HISS gives Hf<sub>3</sub>Ti<sub>2</sub>W (Cmmm, #65) (remark: doubtful: the cell and its end members may not have kept one structure) an energy of mixing from Ti5W and Hf5W in the Cmmm structure of 72.65 meV/atom.